At the r2SCAN level, Ni2CuAuN (P4/mmm, no. 123) shows an electronic density of states at the Fermi level N(E_F) of 0.49 per eV per atom.
According to r2SCAN, NaMnSb (P4/nmm, no. 129) has a formation enthalpy of -0.52 eV atom⁻¹.
According to r2SCAN, Hf3Cu2Al4 (C2/m, no. 12) has a plasma energy of 3.79 eV, a r.m.s. Fermi speed of 4.69 ×10⁵ m/s, a ρ_0 × λ of 17.4 ×10⁻¹⁶ Ω m², a smallest intraband plasma frequency of 2.91 eV, a highest plasma frequency ω_p in any direction of 4.99 eV and a best-axis ρλ of 11.7 ×10⁻¹⁶ Ω m².
According to r2SCAN, CaLu2O4 (Fd-3m) has a stiffness matrix element C11 of 176 GPa, a stiffness matrix element C12 of 107 GPa and a stiffness matrix element C44 of 67.9 GPa.